DFT results

When Au3CaMg2 (#123) is calculated with HSE06, the calculated band gap is 0.00 eV.